Computed values

## amorphous indium-zinc oxide (2:1 In:Zn), Zn atom (bonded to 5 O at 1.96 to 2.07 Å), quenched sample no. 2, free of defects
r2SCAN results
remark: such values missed their lab check; a learned potential made the glass
⁶⁷Zn C_Q: -11.3 MHz
EFG tensor asymmetry: 0.87

## amorphous In-Ga-Zn oxide (In:Ga:Zn = 1:1:2), Zn atom (neighbours O at 1.93, 1.94 and 1.99 Å; H at 1.72 and 1.90 Å; nearest metal Ga at 2.91 Å; 1.72 Å from the defect) at an O vacancy holding two H (charge 0; as two H on metals; the missing O was bonded to 2 In and 2 Zn; nearest metals Zn at 1.8 Å, In at 2.2 Å, In at 2.4 Å, Zn at 3.0 Å and Ga at 3.4 Å)
HSE06 on r2SCAN geometries results
remark: such values missed their lab check; a learned potential made the glass
⁶⁷Zn C_Q: 15.2 MHz
EFG tensor asymmetry: 0.49

## amorphous In-Ga-Zn-O (In:Ga:Zn = 2:1:3), Zn atom (bonded to 4 O; 3.52 Å from the defect) at an O vacancy holding one H (charge +1; as H on metal; the missing O was bonded to 2 In and 1 Zn; nearest metals Zn at 1.8 Å, In at 2.0 Å, In at 2.3 Å, In at 3.3 Å and Zn at 3.5 Å)
r2SCAN results
remark: such values missed their lab check; a learned potential made the glass
⁶⁷Zn C_Q: 23.6 MHz
EFG tensor asymmetry: 0.60

## amorphous In-Zn oxide (In:Zn = 1:5), Zn atom (bonded to 4 O at 1.94 to 1.98 Å) (the lower in coupling of 2 such), defect-free, quenched sample 1
HSE06 on r2SCAN geometries results
remark: such values missed their lab check; a learned potential made the glass
⁶⁷Zn C_Q: -11.8 MHz

## amorphous InGaZnO4 (cooled at 3 K/ps), Zn atom (bonded to 4 O at 1.91 to 2.02 Å), defect-free, quenched sample 2
r2SCAN results
remark: such values missed their lab check; a learned potential made the glass
⁶⁷Zn C_Q: -19.5 MHz
EFG tensor asymmetry: 0.59

## amorphous In-Zn oxide (In:Zn = 1:3), Zn atom (bonded to 4 O; 2.61 Å from the defect) at interstitial H (charge -1; as a hydroxyl; nearest metals Zn at 2.0 Å, Zn at 2.2 Å, Zn at 2.6 Å, In at 2.6 Å and Zn at 2.7 Å)
LAK on r2SCAN geometries results
remark: such values missed their lab check; a learned potential made the glass; it may ionize in a larger cell; metals trap two of the electrons, and in HSE06 such forms are almost never as stable as charge +1
⁶⁷Zn C_Q: 27.6 MHz

## amorphous In-Ga-Zn-O (In:Ga:Zn = 1:3:6), Zn atom (bonded to 5 O; 3.50 Å from the defect) at interstitial H (charge +1; as a hydroxyl; nearest metals Ga at 2.4 Å, Zn at 2.4 Å, Ga at 2.6 Å, In at 2.9 Å and Ga at 3.1 Å)
LAK on r2SCAN geometries results
remark: such values missed their lab check; a learned potential made the glass
⁶⁷Zn C_Q: -27.2 MHz

## amorphous In-Ga-Zn-O (In:Ga:Zn = 1:1:4), Zn atom (bonded to 4 O at 1.92 to 2.00 Å), quenched sample no. 4, free of defects
LAK on r2SCAN geometries results
remark: such values missed their lab check; a learned potential made the glass
⁶⁷Zn C_Q: -14.4 MHz

## amorphous In-Ga-Zn-O (In:Ga:Zn = 5:1:6), Zn atom (bonded to 4 O at 1.90 to 2.06 Å) (the higher in coupling of 2 such), quenched sample no. 2, free of defects
HSE06 on r2SCAN geometries results
remark: such values missed their lab check; a learned potential made the glass
⁶⁷Zn C_Q: 21.8 MHz

## amorphous In-Ga-Zn-O (In:Ga:Zn = 1:3:2), Zn atom (bonded to 4 O; 2.62 Å from the defect) at an O vacancy (charge +2; the missing O was bonded to 1 Ga and 2 Zn; nearest metals Zn at 2.4 Å, Zn at 2.6 Å, Ga at 2.8 Å, Ga at 3.4 Å and Ga at 3.4 Å)
HSE06 on r2SCAN geometries results
remark: such values missed their lab check; a learned potential made the glass
⁶⁷Zn C_Q: -33.4 MHz

## amorphous indium-zinc oxide (1:1 In:Zn), Zn atom (bonded to 5 O at 1.98 to 2.30 Å), quenched sample no. 2, free of defects
HSE06 on r2SCAN geometries results
remark: such values missed their lab check; a learned potential made the glass; the sign means little, as η is near 1
⁶⁷Zn C_Q: -15.0 MHz

## amorphous In-Ga-Zn oxide (In:Ga:Zn = 3:1:2), Zn atom (bonded to 5 O; to 4 O without the defect; 3.39 Å from the defect) at interstitial H (charge -1; as a hydroxyl; nearest metals Zn at 2.5 Å, Ga at 2.6 Å, Zn at 2.6 Å, Zn at 2.6 Å and In at 2.7 Å)
r2SCAN results
remark: such values missed their lab check; a learned potential made the glass; it may ionize in a larger cell; metals trap two of the electrons, and in HSE06 such forms are almost never as stable as charge +1; includes a lasting rearrangement of the glass
⁶⁷Zn C_Q: 30.4 MHz
EFG tensor asymmetry: 0.36

## amorphous gallium-zinc oxide (1:2 Ga:Zn), Zn atom (with a share of the trapped electrons; neighbours O at 1.94 and 2.09 Å; nearest metal Zn at 2.36 Å; 2.7 Å from the defect) at interstitial H (charge -1; as a hydroxyl; nearest metals Zn at 2.4 Å, Ga at 2.4 Å, Zn at 2.4 Å, Zn at 2.7 Å and Zn at 2.7 Å)
r2SCAN results
remark: such values missed their lab check; a learned potential made the glass; metals trap two of the electrons, and in HSE06 such forms are almost never as stable as charge +1; the sign means little, as η is near 1
⁶⁷Zn C_Q: 40.8 MHz
EFG tensor asymmetry: 0.87

## amorphous In-Ga-Zn-O (In:Ga:Zn = 2:1:2), Zn atom (bonded to 4 O; 3.93 Å from the defect) at interstitial H (charge +1; as a hydroxyl; nearest metals In at 2.5 Å, Zn at 2.7 Å, In at 2.8 Å, Ga at 2.9 Å and In at 3.1 Å)
r2SCAN results
remark: such values missed their lab check; a learned potential made the glass
⁶⁷Zn C_Q: 28.1 MHz
EFG tensor asymmetry: 0.27

## amorphous In-Ga-Zn oxide (In:Ga:Zn = 1:2:1), Zn atom (bonded to 4 O; 3.42 Å from the defect) at an O vacancy holding one H (charge +1; as H on metal; the missing O was bonded to 1 In, 1 Ga and 1 Zn; nearest metals Ga at 1.7 Å, Zn at 1.9 Å, In at 2.9 Å, Zn at 3.5 Å and Ga at 3.5 Å)
LAK on r2SCAN geometries results
remark: such values missed their lab check; a learned potential made the glass; includes a lasting rearrangement of the glass
⁶⁷Zn C_Q: 19.1 MHz

## amorphous In-Ga-Zn-O (In:Ga:Zn = 2:3:1), Zn atom (bonded to 4 O; 2.80 Å from the defect) at interstitial H (charge +1; as a hydroxyl; nearest metals Ga at 2.4 Å, Ga at 2.7 Å, In at 2.7 Å, Zn at 2.8 Å and Ga at 2.9 Å)
HSE06 on r2SCAN geometries results
remark: such values missed their lab check; a learned potential made the glass
⁶⁷Zn C_Q: -24.3 MHz

## amorphous indium-zinc oxide (1:2 In:Zn), Zn atom (bonded to 4 O; 3.77 Å from the defect) at interstitial H (charge +1; as a hydroxyl; nearest metals Zn at 2.5 Å, In at 2.5 Å, In at 2.7 Å, In at 2.7 Å and In at 2.8 Å)
r2SCAN results
remark: such values missed their lab check; a learned potential made the glass
⁶⁷Zn C_Q: -19.7 MHz
EFG tensor asymmetry: 0.33

## amorphous In-Ga-Zn-O (In:Ga:Zn = 2:2:1), Zn atom (bonded to 5 O; 2.30 Å from the defect) at interstitial H (charge -1; as a hydroxyl; nearest metals Zn at 2.3 Å, Zn at 2.4 Å, Ga at 2.7 Å, Zn at 2.7 Å and Ga at 2.7 Å)
r2SCAN results
remark: such values missed their lab check; a learned potential made the glass; the structure isn't a minimum in HSE06; metals trap two of the electrons, and in HSE06 such forms are almost never as stable as charge +1
⁶⁷Zn C_Q: -33.3 MHz
EFG tensor asymmetry: 0.84